ScIn2GaN4 (C2/m), -1.5% biaxial strain in the (010) plane; GGA-PBEsol (remark: without LO-TO splitting); top zone-centre optical mode: 615 1/cm
monoclinic Zn5Pt (P2/m, no. 10); r2SCAN+SOC; average volume per atom: 13.9 Å³/atom
tetragonal ordered Zr2Ge0.5Si0.5 (I422, no. 97), -3% biaxial strain in the (100) plane; HISS; min. optical phonon freq. at Γ (imag. as negative): 144.1 1/cm
MgCd2ZnTe4 (R3m); GGA-PBEsol; harmonic mean of the directional hole effective masses: 0.213 m₀; Voigt–Reuss–Hill shear modulus: 14.79 GPa; E_Hill: 39.64 GPa; elastic stiffness coefficient c11: 63.76 GPa; elastic stiffness coefficient c12: 30.32 GPa
BaSrW2O8 (I-4); GGA-PBEsol (remark: doubtful); CBM effective mass: 1.94 m₀
trigonal CrV3Se8 (P-3m1, no. 164); r²SCAN; magnetic moment: 0.46 μB per atom
phenacite-type germanium nitride, +2.4% shear strain between [1-100] and [11-20]; HSE; calculated E_g (direct): 3.749 eV
orthorhombic InGaNAs (Pmn21, no. 31); GGA-PBEsol; electronic density of states near the Fermi level (within about 0.2 eV): 0.025 states/eV per atom
tetragonal Pb2SnCGe2 (I-4m2, no. 119); LDA; formation energy per atom: 0.73 eV/atom
tetragonal TlAgS2 (P-4m2, no. 115); HSE; formation energy per atom: -0.20 eV/atom
tetragonal AuV (P4/nmm, no. 129), on the lattice of TiAu; HISS; electronic density of states near the Fermi level (within about 0.2 eV): 0.388 states/eV per atom; near-E_F spin polarization: -4.02 %; maximum spin magnetic moment on a single atom: 2.546 μB
monoclinic Sc6As2PS3 (C2/m, no. 12); GGA-PBEsol; longitudinal sound velocity v_l (polycrystalline): 6.679 km s⁻¹; S-wave velocity of the polycrystalline material: 3.923 km s⁻¹; Debye temperature from elastic wave velocities: 492.4 K
rhombohedral ordered Ge2.5Si0.5N4 (R-3m, no. 166); PET-MAD-S 1.6 (machine-learned potential); Voigt–Reuss–Hill shear modulus: 181.5 GPa; E_Hill: 436.3 GPa; elastic stiffness coefficient c11: 529.8 GPa; elastic stiffness coefficient c12: 127.3 GPa; elastic stiffness coefficient c13: 79.03 GPa; elastic stiffness coefficient c33: 566.1 GPa
tetragonal beryllium selenate (I-4, no. 82); r²SCAN (remark: doubtful); harmonic mean of the directional hole effective masses: 2.683 m₀
rhombohedral SnIn3Ge2Sb3 (R3, no. 146); vdW-DF3-opt1; formation energy per atom: 0.03 eV/atom
SrCo2In2 (I4/mmm); PBEsol+DMFT; calculated band gap: 0.00 eV